First-principles data

SrY3Zn4 (space group P4/mmm, no. 123), neutral V_Y (site 3 of 3), 32-site supercell / HSE12s / density of states within about 0.4 eV of the Fermi energy: 0.574 states/eV per atom
weberite-type Ag2Te2O7 / PBEsol / density of states within about 0.4 eV of the Fermi energy: 0.330 states/eV per atom
TiIrGe (space group P-6m2, no. 187) / optB88-vdW / density of states within about 0.4 eV of the Fermi energy: 0.650 states/eV per atom
A15 Nb3In, Zr_In, 1-in-8 replacement / r2SCAN / density of states within about 0.4 eV of the Fermi energy: 1.122 states/eV per atom
2H-niobium diselenide, Sc_Nb, x_Sc = 25% / HSE12s / density of states within about 0.4 eV of the Fermi energy: 0.656 states/eV per atom
La2Pd3RuGe4 (space group P-4m2), neutral Ge vacancy (site 1 of 3), 30-atom cell / r2SCAN / density of states within about 0.4 eV of the Fermi energy: 0.502 states/eV per atom
AuZnGe (space group F-43m, no. 216), Hg_Au, 1-in-8 replacement / r2SCAN+rVV10 / density of states within about 0.4 eV of the Fermi energy: 0.266 states/eV per atom
tantalum disilicide (TaSi2) (space group P3_112, no. 151), Nb_Si, 1-in-18 replacement / r2SCAN+D3(BJ) / density of states within about 0.4 eV of the Fermi energy: 0.314 states/eV per atom
Ti4Rh2Pt2Cu3AgAl4 (space group I-42m) / r2SCAN+SOC / density of states within about 0.4 eV of the Fermi energy: 0.536 states/eV per atom / mixing energy relative to Ti2RhPtCu2Al2 and Ti2RhPtAg2Al2 in the P-4m2 structure: 7.018 meV/atom
Zr5Ti3N8 (space group P4/mmm, no. 123) / LDA / density of states within about 0.4 eV of the Fermi energy: 0.381 states/eV per atom
In7Al (space group Fm-3m, no. 225), neutral V_In (next to 2 Al and 10 In), 32-site supercell / r2SCAN+SOC (remark: doubtful) / density of states within about 0.4 eV of the Fermi energy: 0.520 states/eV per atom
SnGe (space group Cm), As substituting for Ge (next to 2 Ge and 2 Sn), 1 in 18 / LDA / density of states within about 0.4 eV of the Fermi energy: 0.138 states/eV per atom
Sc2AsSb (space group P4/mmm, no. 123), Bi_As, 1-in-8 replacement / MGGAC / density of states within about 0.4 eV of the Fermi energy: 0.120 states/eV per atom
delta′-niobium nitride, Re_Nb, 1-in-18 replacement / r2SCAN / density of states within about 0.4 eV of the Fermi energy: 0.156 states/eV per atom
Zr8Bi (space group I4/mmm, no. 139), neutral Bi_i, 27-site supercell / r2SCAN+SOC / density of states within about 0.4 eV of the Fermi energy: 1.014 states/eV per atom
SrLaGa2 (space group P-1, no. 2), Ge_Ga (8-fold site), 1-in-16 replacement / PBEsol / density of states within about 0.4 eV of the Fermi energy: 0.823 states/eV per atom